First-principles data

According to r²SCAN, tetragonal LuSF (P4/nmm) (remark: without LO-TO splitting) has a maximum zone-center phonon frequency (no LO-TO splitting) of 379 1/cm.